Computed values

When Ag2Ba2Ca3 (001) [#12] (8.8 Å film) is calculated with HSE12s, the calculated E_gap is 0.00 eV. When Al3As5BGa (100) [#44] (3.9 Å film) is calculated with HSE12s, the electron affinity χ is 3.70 eV. When a vanadium substitutional on W in N6WZr3 [#36] (1 in 4) is calculated with r²SCAN, the calculated widest DOS gap near the Fermi level E_F is 1.884 eV and the calculated energy separation between the highest filled and lowest empty states is 0.000 eV. We ran r²SCAN on a neutral vacant F site (VF) in CuFHO [#14] (32-atom cell) and found that its net μ_spin per cell is 1 μ_B and its maximum spin magnetic moment on a single atom is 0.720 μ_B. When an Al substitutional on Ga (AlGa) (site 3 of 4) in ordered GaSe0.25S0.75 [#187] (1 in 32) is calculated with rVV10, the substitution energy is -0.64 eV. We ran r²SCAN+D3(BJ) on a neutral Se-on-Te antisite (site 3 of 3) in Hf2TaSe3Te3 [P3m1] (36-atom cell) and found that its mean outward displacement of first-shell atoms from the defect site is -0.048 Å and its maximum host-atom displacement is 0.049 Å. We ran HSEsol on Au5Ta (010) [#38] (8.4 Å film) (remark: doubtful: the cells may differ in a second way, such as a distortion that only some of them made, so their differences needn't come from the stated change) and found that its workfunction is 4.93 eV. When RhSn2 (311) [#225] (11.4 Å film) is calculated with r²SCAN, the mean density of states in a window of roughly ±0.2 eV centred on E_F is 0.444 states/eV per atom.